β-Si3N4, Si-on-N antisite (SiN), charge +2, spin 1/2, on the N site with 3 Si at a mean 1.73 Å, about C1 symmetry, nucleus: N with 3 Si at 1.71 to 1.74 Å, 2.97 Å from the atom with the most spin by PBEsol on HSE06 geometries -> ¹⁴N isotropic hyperfine coupling constant 10.3 MHz, ¹⁴N anisotropic hyperfine constant b (A∥ = a + 2b) 3.89 MHz, e²Qq/h (¹⁴N) -1.60 MHz, integrated spin magnetization in the atom's Voronoi volume 0.077 electrons